DFT results

Crystal  Case  Functional  Remark  Result
bare, unpassivated (001) surface of the monoclinic polymorph of HfO$_2$  C atom (in CH3; bonded to 3 H, and to Hf of the surface) of reacted AlMe3 (split into C2H6Al (on Hf and O) and CH3 (on Hf)), adsorbed at an areal density of 0.95/nm²  r2SCAN+rVV10  the surface is metastable, as it has a lower form; other products may be lower  C-H bond distance 1.10 Å; C–Hf bond length to the surface 2.24 Å; height z (z = 0 at the top heavy atom of the adsorbate-free surface) 0.9 Å
amorphous SiO$_2$ surface with OH at an areal density of 4.1 nm⁻²  C atom (in C2H4; bonded to 2 H and C, and to O of the surface) of reacted C2H4 (inserted into a surface Si-O bond), adsorbed at an areal density of 0.69/nm²  HSE06 ΔSCF on r2SCAN+rVV10 geometries  not checked against measurements; one small patch, and a learned potential made the glass; the surface is metastable, as it has a lower form; other products may be lower  C 1s binding energy minus that of C bonded to 2 H and C in gaseous C$_2$H$_4$ 1.69 eV
surface-bound NbF$_5$ on silicon-terminated NbSi$_2$(10$\bar{1}$2)  -  optB88-vdW//rev-vdW-DF2  the same calculation in rev-vdW-DF2 missed its lab check  adsorbate binding energy (negative = attractive) -0.78 eV; formation energy E$_f$ with respect to solid niobium and gaseous HF and H$_2$ -5.87 eV
ZrO$_2$ in the tetragonal P42/nmc phase with 3.12% anion-site N substitution and compensating vacancies on 1.56% of the O sites  variable-cell relaxation to zero stress, Zr$_{32}$O$_{61}$N$_2$ supercell  DFT (PBEsol)  the same calculation in r2SCAN+rVV10 missed its lab check  energy referenced to the polar Pca21 structure 12.4 meV per formula unit